formula & space group & system & functional & remark & result \\
\hline
ZrSSe & - & 2D sheet & HSEsol & doubtful & ionization potential 6.26 eV \\
CsRbPtCl$_6$ & No. 216 & pressure: 4 GPa & DFT-PBEsol & - & volume 23.7 Å³ per atom \\